Simulation summary

According to HSE06+D3(BJ), a substitutional Cl impurity at the S site (Cl(S)) (site 5 of 8) in rhombohedral WNb₂TaS₈ (space group #160) (1 of 24 replaced) has a density of states within about 0.4 eV of the Fermi level of 0.408 states/eV per atom.
At the HSE06+D3(BJ) level, monoclinic TiHf₃Se₆Te₂ (space group #10) shows a density of states within about 0.4 eV of the Fermi level of 0.169 states/eV per atom.
At the vdW-DF2 level, Ir4Co8NiPt (space group C2) shows a density of states within about 0.4 eV of the Fermi level of 1.498 states/eV per atom, a spin polarisation near the Fermi level of -16.91 % and a largest spin moment on one atom of 1.584 μB.
At the HISS level, a substitutional Mo impurity at the W site (Mo(W)) (15-fold site) in orthorhombic FeW₃B₃ (space group #63) (1 of 18 replaced) shows a density of states within about 0.4 eV of the Fermi level of 0.349 states/eV per atom.
At the mBEEF level, a neutral Pd vacancy (V(Pd)) (site 2 of 2) in triclinic Pd₂F₅ (space group #2) (28-atom supercell) shows a density of states within about 0.4 eV of the Fermi level of 0.340 states/eV per atom.
According to rVV10, a substitutional In impurity at the Mo site (In(Mo)) (site 2 of 2) in hexagonal Mo₃TaSe₆Te₂ (space group #187) (16.7% In-doped) has a density of states within about 0.4 eV of the Fermi level of 0.368 states/eV per atom.
According to DFT (PBEsol), monoclinic Mn₃PdPt₂Fe₂ (space group #12) has a density of states within about 0.4 eV of the Fermi level of 1.340 states/eV per atom, a spin polarisation near the Fermi level of -4.66 % and a largest spin moment on one atom of 3.221 μB.
According to DFT (r2SCAN), orthorhombic Cu₂Ni₃Co (space group #31) has a density of states within about 0.4 eV of the Fermi level of 0.893 states/eV per atom, a spin polarisation near the Fermi level of -63.46 %, a shear modulus (Hill average) of 73.91 GPa, a Young's modulus (Hill average) of 196.8 GPa, a largest spin moment on one atom of 2.051 μB and a Poisson's ratio (Hill average) of 0.331.
At the HISS level, a neutral V vacancy (site 4 of 5) in V12Pt3As (space group Pmmm) (32-atom cell) shows a density of states within about 0.4 eV of the Fermi level of 0.548 states/eV per atom.
At the DFT (PBEsol) level, a substitutional Ca impurity at the Mg site (Ca(Mg)) (site 1 of 2) in tetragonal Pt₁₂CrMg₃ (space group #123) (1 of 6 replaced) shows a density of states within about 0.4 eV of the Fermi level of 0.821 states/eV per atom, a spin polarisation near the Fermi level of 17.55 %, a net spin moment of the cell of 3.514 μB and a largest spin moment on one atom of 2.220 μB.
At the DFT (PBEsol) level, a substitutional Pt impurity at the Rh site (Pt(Rh)) (site 2 of 3) in tetragonal Rh₅FeMg₄ (space group #123) (10% Pt-doped) shows a density of states within about 0.4 eV of the Fermi level of 0.655 states/eV per atom, a spin polarisation near the Fermi level of -8.56 %, a net spin moment of the cell of 8.61 μB and a largest spin moment on one atom of 3.252 μB.
At the DFT (PBEsol) level, a substitutional Ag impurity at the Pt site (Ag(Pt)) (next to 12 Pt) in tetragonal Pt₄Mo (space group #139) (12.5% Ag-doped) shows a density of states within about 0.4 eV of the Fermi level of 0.830 states/eV per atom.
According to HSEsol, trigonal TaSiGe (space group #151) has a density of states within about 0.4 eV of the Fermi level of 0.248 states/eV per atom, a shear modulus (Hill average) of 146.4 GPa, a Young's modulus (Hill average) of 350.9 GPa, a Poisson's ratio (Hill average) of 0.199, a longitudinal speed of sound in a polycrystal of 6.091 km/s and a transverse speed of sound in a polycrystal of 3.736 km/s.
According to mBEEF, neutral interstitial Pt (Ptᵢ) in trigonal PtZr₆Ge₂ (space group #157) (27-atom supercell) has a density of states within about 0.4 eV of the Fermi level of 0.844 states/eV per atom.
According to DFT (LDA), tetragonal WGeSi (space group #107) has a density of states within about 0.4 eV of the Fermi level of 0.211 states/eV per atom.
At the rVV10 level, a substitutional Cd impurity at the vanadium site (Cd(V)) in 1T-VSe₂ (1 of 9 replaced) shows a density of states within about 0.4 eV of the Fermi level of 0.729 states/eV per atom.